PBE predicts that a (101̄0)-oriented surface of hexagonal cesium cadmium tribromide (slab thickness = 6.8 Å) has a surface formation energy of 0.07 J m-2. PET-OMAD-S+D3(BJ) (machine-learned potential) predicts that the (001) surface of InGaAlN3 in P21 (14.7 Å film) has a surface formation energy of 2.42 J m-2. PET-OMat-S (machine-learned potential) predicts that a (010)-oriented surface of AlBP₂ in Cm (slab thickness = 5.0 Å) has a surface formation energy of 0.92 J m-2. PBE+D3(BJ) gives the (0001) surface of trigonal Te in P3121 (13.9 Å film) a surface formation energy of 0.77 J m-2.